Computed values

1. Ga4LuNi in Cmcm, r2SCAN structure, axes a < c < b: PBEsol areal ballistic conductance for transport normal to the (001) plane 0.501 ×10¹⁵ S/m², areal ballistic conductance for transport normal to the (100) plane 0.562 ×10¹⁵ S/m², areal ballistic conductance for transport normal to the (010) plane 0.362 ×10¹⁵ S/m², areal ballistic conductance for transport normal to the (110) plane 0.551 ×10¹⁵ S/m², areal ballistic conductance for transport normal to the (101) plane 0.544 ×10¹⁵ S/m², areal ballistic conductance for transport normal to the (011) plane 0.478 ×10¹⁵ S/m²
2. the gas-phase oxidative addition Rh(MeCp) + H2 → RhH2(MeCp): r2SCAN-D4 on a saddle from the learned potential OrbMol-v2 (remark: not checked against measurements; DFT didn't confirm this saddle) transition-state electronic energy relative to the separated reactants (triplet path, step 1 of 2) -1.0 kJ/mol, transition-state electronic energy relative to the separated reactants (triplet path, step 2 of 2) -94.3 kJ/mol
3. copper (465) in Fm-3m, unreconstructed, vicinal to (111): PBEsol (remark: not checked against measurements) vacuum work function 4.7 eV [experiment: Cu (Fm-3m): work function 4.7 eV (photoelectric)]
4. the gas-phase dissociative electron attachment e⁻ + WF3Cl2 → WF2Cl2⁻ + F: PBE0-D3(BJ)//ωB97X-D3(BJ) (remark: not checked against measurements) thermodynamic threshold (T = 0 K) 2.38 eV